First-principles data

- Ge: germanium with 2 O added and 1 Ge removed, in charge state −2, structure 58caa9: PBEsol energy from the start -0.11 eV
- Al2O3: α-Al2O3 with 1 Al, 1 F and 2 N added, and 3 O removed, in charge state +2, structure 069a96: PBEsol energy from the start -2.76 eV
- Si: silicon with 1 N and 2 O added, and 2 Si removed, in charge state −1, structure e820ad: PBEsol energy from the start 0.74 eV
- C: diamond with 1 B and 1 S added, and 4 C removed, structure e8a68d: r2SCAN energy from the start -0.35 eV